Relaxed structures from a DFT study of WCl5 adsorbed on amorphous Al2O3 with 7.2 F per nm²

They can include metastable forms and reference structures, such as a clean host or a free molecule. Learned potentials proposed many of the starting structures, and made any amorphous part.

A slab (Al36Cl5F8H6O53W, net moment 1 μB), relaxed in r2SCAN+rVV10 with the first 52 atoms held:
109
Lattice="10.3634 0 0 -0.0736 10.699 0 0 0 32" pbc="T T F"
H 0.559 4.656 5
H 9.607 0.713 5.199
H 5.632 10.403 5.731
O 0.467 5.129 5.829
O 9.748 10.666 5.761
H 9.216 6.821 6.071
O 5.081 10.394 6.52
H 5.85 3.325 6.611
H 1.074 0.032 6.696
O 8.667 6.339 6.703
O 9.895 2.857 6.856
O 7.309 9.059 6.923
O 7.394 1.112 7.008
O 5.21 2.731 7.013
O 2.407 3.369 7.13
Al 9.449 4.684 7.081
Al 1.776 5.05 7.104
O 2.843 6.349 7.106
Al 8.641 10.293 7.097
O 1.708 0.529 7.281
Al 1.059 2.227 7.485
Al 5.694 1.061 7.626
O 7.882 4.029 7.639
O 9.609 8.793 7.656
Al 8.473 2.212 7.85
Al 5.698 9.097 7.78
Al 8.071 7.673 7.858
O 3.776 9.044 8.201
Al 3.864 3.176 8.336
O 0.419 4.942 8.326
O 9.387 0.712 8.424
Al 3.141 7.388 8.432
O 4.031 1.361 8.509
O 6.329 7.542 8.528
Al 2.936 10.63 8.5
O 5.972 10.427 8.972
Al 6.879 4.149 9.114
O 0.801 2.328 9.245
O 5.134 4.168 9.174
Al 10.305 8.272 9.16
O 1.593 7.613 9.329
O 9.011 7.104 9.36
O 7.605 2.534 9.503
O 2.728 4.054 9.619
Al 0.226 0.58 9.739
O 4.096 6.629 9.674
Al 0.954 4.024 9.782
O 1.936 10.629 9.955
O 7.274 5.504 10.122
Al 5.875 6.843 10.183
O 9.971 9.604 10.252
Al 4.009 4.947 10.604
Al 5.956 10.068 10.625
Al 8.89 5.907 10.682
O 10.038 4.531 10.913
Al 1.955 7.371 11.033
Al 8.189 1.817 11.059
O 6.391 8.419 11.216
O 9.87 1.24 11.291
O 2.343 5.767 11.361
O 7.026 0.535 11.489
O 4.473 10.521 11.514
O 5.266 5.839 11.581
O 0.291 7.511 11.693
Al 2.607 10.436 11.667
Al 10.037 9.21 11.926
O 2.831 8.546 12.016
O 8.109 3.135 12.24
O 2.378 1.451 12.291
O 3.557 3.983 12.332
O 8.653 5.921 12.505
O 0.971 10.139 12.579
Al 5.588 0.54 12.806
O 5.472 2.304 12.756
Al 9.589 4.214 12.777
Al 0.65 1.137 12.949
Al 7.054 8.57 12.939
Al 2.34 5.111 12.992
O 8.811 8.583 12.982
Al 3.668 2.393 13.077
F 0.281 2.85 13.212
Al 5.144 5.959 13.293
Al 10.06 6.923 13.338
O 0.623 5.338 13.408
Al 6.828 3.15 13.454
Al 2.809 8.014 13.718
O 6.578 10.126 13.745
F 9.304 0.611 13.772
O 3.46 6.358 13.77
O 6.455 7.14 13.772
F 4.174 0.745 13.892
O 6.203 4.715 13.969
Al 7.671 5.801 14.103
F 1.109 7.806 14.181
O 8.645 4.282 14.426
Al 7.856 0.341 14.717
F 3.676 8.995 14.694
O 1.279 1.01 14.801
O 7.317 2.042 14.827
F 8.998 6.79 14.821
Cl 2.98 3.37 15.027
Al 8.216 3.276 15.8
F 8.126 10.228 16.094
W 1.832 1.288 16.455
Cl 3.922 0.502 16.687
F 7.268 4.255 16.734
Cl 9.692 2.268 16.938
Cl 0.872 10.22 17.533
Cl 2.133 2.814 18.144

A slab (Al36Cl5F8H6O53W, net moment 1 μB), relaxed in r2SCAN+rVV10 with the first 52 atoms held:
109
Lattice="10.3634 0 0 -0.0736 10.699 0 0 0 32" pbc="T T F"
H 0.559 4.656 5
H 9.607 0.713 5.199
H 5.632 10.403 5.731
O 0.467 5.129 5.829
O 9.748 10.666 5.761
H 9.216 6.821 6.071
O 5.081 10.394 6.52
H 5.85 3.325 6.611
H 1.074 0.032 6.696
O 8.667 6.339 6.703
O 9.895 2.857 6.856
O 7.309 9.059 6.923
O 7.394 1.112 7.008
O 5.21 2.731 7.013
O 2.407 3.369 7.13
Al 9.449 4.684 7.081
Al 1.776 5.05 7.104
O 2.843 6.349 7.106
Al 8.641 10.293 7.097
O 1.708 0.529 7.281
Al 1.059 2.227 7.485
Al 5.694 1.061 7.626
O 7.882 4.029 7.639
O 9.609 8.793 7.656
Al 8.473 2.212 7.85
Al 5.698 9.097 7.78
Al 8.071 7.673 7.858
O 3.776 9.044 8.201
Al 3.864 3.176 8.336
O 0.419 4.942 8.326
O 9.387 0.712 8.424
Al 3.141 7.388 8.432
O 4.031 1.361 8.509
O 6.329 7.542 8.528
Al 2.936 10.63 8.5
O 5.972 10.427 8.972
Al 6.879 4.149 9.114
O 0.801 2.328 9.245
O 5.134 4.168 9.174
Al 10.305 8.272 9.16
O 1.593 7.613 9.329
O 9.011 7.104 9.36
O 7.605 2.534 9.503
O 2.728 4.054 9.619
Al 0.226 0.58 9.739
O 4.096 6.629 9.674
Al 0.954 4.024 9.782
O 1.936 10.629 9.955
O 7.274 5.504 10.122
Al 5.875 6.843 10.183
O 9.971 9.604 10.252
Al 4.009 4.947 10.604
Al 5.957 10.053 10.621
Al 8.884 5.922 10.682
O 10.027 4.55 10.894
Al 1.973 7.336 11.047
Al 8.168 1.816 11.065
O 6.376 8.389 11.204
O 9.867 1.258 11.264
O 2.394 5.71 11.395
O 7.01 0.534 11.48
O 4.478 10.513 11.489
O 5.232 5.748 11.608
O 0.297 7.49 11.685
Al 2.626 10.443 11.683
Al 10.05 9.2 11.929
O 2.822 8.533 12.049
O 8.062 3.113 12.244
O 2.428 1.451 12.36
O 8.598 5.908 12.494
O 0.976 10.161 12.567
Al 9.523 4.225 12.74
Al 5.598 0.499 12.814
Al 0.638 1.177 12.878
O 3.466 3.954 12.867
Al 7.027 8.501 12.942
O 5.505 2.242 13.018
O 8.803 8.525 12.954
F 0.298 2.915 13.052
Al 2.251 5.169 13.065
Al 5.039 5.832 13.34
Al 9.979 6.947 13.342
Al 3.689 2.282 13.357
O 0.541 5.373 13.411
F 9.306 0.515 13.642
Al 6.937 3.112 13.65
O 6.38 7.078 13.741
O 6.589 10.071 13.713
O 3.384 6.391 13.823
Al 2.762 8.049 13.776
F 4.16 0.507 13.889
O 6.143 4.664 14.072
Al 7.593 5.758 14.106
F 1.039 7.836 14.181
O 8.53 4.2 14.376
Al 7.93 0.21 14.684
O 1.057 1.302 14.753
F 8.916 6.737 14.825
F 3.601 8.949 14.845
O 7.567 1.936 14.932
Cl 3.53 2.655 15.629
F 8.246 9.781 15.816
Al 8.619 3.157 15.875
Cl 0.417 3.942 16.148
W 1.387 1.666 16.454
F 7.657 3.97 16.944
Cl 1.971 10.282 17.068
Cl 9.491 1.34 17.201
Cl 2.107 2.538 18.472

A slab (Al36F8H6O53), relaxed in r2SCAN+rVV10 with the first 52 atoms held:
103
Lattice="10.3634 0 0 -0.0736 10.699 0 0 0 28" pbc="T T F"
H 0.559 4.656 5
H 9.607 0.713 5.199
H 5.632 10.403 5.731
O 0.467 5.129 5.829
O 9.748 10.666 5.761
H 9.216 6.821 6.071
O 5.081 10.394 6.52
H 5.85 3.325 6.611
H 1.074 0.032 6.696
O 8.667 6.339 6.703
O 9.895 2.857 6.856
O 7.309 9.059 6.923
O 7.394 1.112 7.008
O 5.21 2.731 7.013
O 2.407 3.369 7.13
Al 9.449 4.684 7.081
Al 1.776 5.05 7.104
O 2.843 6.349 7.106
Al 8.641 10.293 7.097
O 1.708 0.529 7.281
Al 1.059 2.227 7.485
Al 5.694 1.061 7.626
O 7.882 4.029 7.639
O 9.609 8.793 7.656
Al 8.473 2.212 7.85
Al 5.698 9.097 7.78
Al 8.071 7.673 7.858
O 3.776 9.044 8.201
Al 3.864 3.176 8.336
O 0.419 4.942 8.326
O 9.387 0.712 8.424
Al 3.141 7.388 8.432
O 4.031 1.361 8.509
O 6.329 7.542 8.528
Al 2.936 10.63 8.5
O 5.972 10.427 8.972
Al 6.879 4.149 9.114
O 0.801 2.328 9.245
O 5.134 4.168 9.174
Al 10.305 8.272 9.16
O 1.593 7.613 9.329
O 9.011 7.104 9.36
O 7.605 2.534 9.503
O 2.728 4.054 9.619
Al 0.226 0.58 9.739
O 4.096 6.629 9.674
Al 0.954 4.024 9.782
O 1.936 10.629 9.955
O 7.274 5.504 10.122
Al 5.875 6.843 10.183
O 9.971 9.604 10.252
Al 4.009 4.947 10.604
Al 8.863 5.973 10.683
Al 5.944 10.139 10.71
O 10.056 4.702 10.804
Al 1.983 7.219 11.038
Al 8.157 1.787 11.062
O 9.871 1.261 11.207
O 6.28 8.367 11.238
O 7.275 0.351 11.39
O 2.516 5.612 11.56
O 5.237 5.609 11.675
O 0.328 7.486 11.686
Al 2.591 10.409 11.666
O 4.473 10.568 11.743
O 2.854 8.481 11.918
Al 10.019 9.203 11.922
O 8.251 3.104 12.251
O 2.355 1.37 12.35
F 0.647 3.13 12.351
O 8.687 5.904 12.504
Al 9.697 4.275 12.605
O 0.97 10.124 12.559
Al 0.516 1.179 12.703
Al 7.016 8.513 12.933
O 8.801 8.48 12.951
Al 5.243 0.49 13.292
O 5.942 2.012 13.343
Al 2.341 5.177 13.294
Al 10.069 6.982 13.347
F 9.278 0.293 13.416
Al 5.271 5.806 13.419
O 0.631 5.446 13.466
Al 2.934 8.053 13.632
Al 7.254 3.011 13.776
O 3.112 3.771 13.836
O 6.543 7.034 13.772
O 6.499 10.026 13.808
Al 2.563 2.168 13.895
O 3.602 6.428 13.858
O 6.422 4.611 14.13
Al 7.828 5.702 14.118
F 1.246 7.864 14.159
F 3.831 1.026 14.426
O 0.776 1.919 14.412
O 8.931 4.138 14.356
F 3.827 9.246 14.36
Al 7.985 0.152 14.591
F 9.063 6.741 14.863
O 8.127 1.867 14.971
Al 9.702 2.728 15.239
F 8.424 9.862 15.807
F 10.118 3.091 16.787
